First-principles data

compound & space group & system & functional & E_strained − E_unstrained [meV atom⁻¹] & mean biaxial stress (tension positive) [GPa] \\
\hline
Ga4Sb3P & P-43m & -0.5% biaxial strain in the (001) plane & PET-OMat-S (machine-learned potential) & 0.342 & -0.408 \\
ordered Zr₀.₂₅Hf₀.₇₅Si & Pm & +2.4% biaxial strain in the (001) plane, other dimensions held & PET-OMat-S (machine-learned potential) & 20.18 & 7.414 \\
ordered Si₀.₇₅Sn₀.₂₅ & P4̄m2 & +1.6% biaxial strain in the (001) plane, other dimensions held & DFT-r2SCAN & 6.599 & 2.718 \\
L12 FeNi₃ & Pm3̄m & +1.2% biaxial strain in the (001) plane & EAM (force field) & 1.402 & 1.607 \\